DFT results

BaCo2Si (Pmmn); MACE-MPA-0 (machine-learned potential) (remark: without LO-TO splitting); highest Γ-point phonon frequency 370 cm-1
BaGe4O9 (P321), +0.8% biaxial strain in the (11-20) plane; DFT (PBEsol) (remark: without LO-TO splitting); highest Γ-point phonon frequency 867 cm-1
ScAg5 (C2/m); DFT (PBEsol) (remark: without LO-TO splitting); highest Γ-point phonon frequency 211 cm-1
Cs2KRhCl6 (Fm-3m); PET-OMat-S (machine-learned potential) (remark: without LO-TO splitting); highest Γ-point phonon frequency 302 cm-1
Hf3PO (Cmcm); DFT (PBEsol) (remark: without LO-TO splitting); highest Γ-point phonon frequency 496 cm-1
WSb4 (C2/c); DFT (PBEsol) (remark: without LO-TO splitting); highest Γ-point phonon frequency 209 cm-1
TiAgPtAl (I-4m2); DFT (PBEsol) (remark: without LO-TO splitting); highest Γ-point phonon frequency 258 cm-1
ZnAsP (P3m1); DFT (LDA) (remark: without LO-TO splitting); highest Γ-point phonon frequency 285 cm-1